Computed values

Formula; Symmetry; Theory; Result
ScVMoO7; No. 2; r2SCAN+rVV10; "crystal density 3.42 g/cm3; E_coh per atom 6.23 eV per atom"
Ga2SiS5; No. 12; r2SCAN+rVV10; "crystal density 3.00 g/cm3; energy relative to competing phases 40 meV/atom; E_coh per atom 4.04 eV per atom"